{"compound": "Al3GaSb4", "space_group": "P-43m", "method": "PBE0", "remark": "doubtful: it includes the strain energy of another functional's geometry", "energy of mixing from GaSb and AlSb in the F-43m structure [meV/atom]": 1.908}
{"compound": "AlGaSb2", "space_group": "P-4m2", "method": "PBE+D4", "energy of mixing from GaSb and AlSb in the F-43m structure [meV/atom]": 4.730}